- TiGeO$_4$ (C2/m, monoclinic), (100) surface, 4.7 Å thick film: LDA electron affinity (EA) 4.57 eV
- IrAsTe, (010)-oriented film, roughly 12 Å in thickness, outermost Te sites occupied by S: optB88-vdW electron affinity (EA) 4.83 eV
- AuSr$_2$Sb (Fm$\bar{3}$m, cubic), (110) surface, 5.5 Å thick film: PBEsol electron affinity (EA) 2.82 eV
- Al$_4$InP$_2$As$_3$ (Imm2, orthorhombic), (100) surface, 4.0 Å thick film: optB86b-vdW electron affinity (EA) 3.62 eV
- SnLaSe (P4/nmm, tetragonal), (100) surface, 4.2 Å thick film: HSE06 (remark: doubtful) electron affinity (EA) 4.35 eV
- GeSiO4 (Pc), (010) surface, 14.2 Å film: r2SCAN electron affinity (EA) 4.76 eV
- GaAl2As3 (P63mc), (10-10) surface, 10.4 Å film: LDA electron affinity (EA) 4.22 eV
- SiS$_2$, (010)-oriented film, roughly 12 Å in thickness, outermost S sites occupied by O: HSE06 electron affinity (EA) 3.51 eV
- Tl2HgBr4 (C2/m), (001) surface, 7.7 Å film: PBEsol electron affinity (EA) 3.41 eV
- TlCsF$_2$ (C2/m, monoclinic), (001) surface, 16.2 Å thick film: HSE06 electron affinity (EA) 1.34 eV
- EuH$_2$ (Pnma, orthorhombic), (001) surface, 13.8 Å thick film: r2SCAN electron affinity (EA) 1.71 eV
- SbAlTe$_3$ (P$\bar{1}$, triclinic), (100) surface, 8.1 Å thick film: r2SCAN electron affinity (EA) 4.08 eV
- RuRbF$_6$, (11$\bar{2}$0)-oriented film, thickness t ≈ 8 Å: PBEsol electron affinity (EA) 6.50 eV
- HgSnS$_2$ (P$\bar{3}$m1, trigonal), (11$\bar{2}$0) surface, 3.6 Å thick film: PBEsol electron affinity (EA) 3.85 eV
- RuCaAsF (P4/nmm, tetragonal), (100) surface, 4.0 Å thick film: PBEsol electron affinity (EA) 4.01 eV
- Al$_2$In$_3$Sb$_5$ (R3m, rhombohedral), (11$\bar{2}$0) surface, 9.0 Å thick film: WC electron affinity (EA) 3.78 eV
- Cs2RbMnO4 (Imm2), (100) surface, 6.3 Å film: HISS electron affinity (EA) 1.45 eV
- PbNiF$_6$ (R$\bar{3}$, rhombohedral), (10$\bar{1}$0) surface, 6.0 Å thick film: r2SCAN electron affinity (EA) 6.84 eV
- YAgS2 (P3m1), (11-20) surface, 8.0 Å film: vdW-DF3-opt1 electron affinity (EA) 3.14 eV
- In$_2$ScYN$_4$ (P2$_1$/m, monoclinic), (010) surface, 6.6 Å thick film: HISS electron affinity (EA) 3.24 eV
- GaIn$_3$ScN$_5$ (R3m, rhombohedral), (11$\bar{2}$0) surface, 3.4 Å thick film: rMS-RPBEl electron affinity (EA) 3.09 eV
- Zn$_2$Cd$_3$Te$_5$ (I$\bar{4}$m2, tetragonal), (100) surface, 6.7 Å thick film: r2SCAN electron affinity (EA) 3.54 eV
- Cu$_2$Ag$_2$TeO$_6$ (C2/m, monoclinic), (010) surface, 13.2 Å thick film: HSEsol (remark: not the ground state; doubtful: this k-mesh is coarse for a metal) electron affinity (EA) 4.17 eV
- TlPO$_3$ (P2$_1$/c, monoclinic), (001) surface, 12.1 Å thick film: r2SCAN+rVV10 electron affinity (EA) 2.50 eV